First-principles data

| Crystal | Symmetry | Case | Method | Average S–Zr bond length over 2 bonds to the defect S [Å] |
|---|---|---|---|---|
| ordered Hf₀.₅Zr₀.₅O₂ | Pc | S_{O} center, polar orthorhombic phase, Hf and Zr in alternate (001) planes, charge -1, at a 3-fold site of O, C1 symmetry | RPBE at r²SCAN's lattice | 2.388 |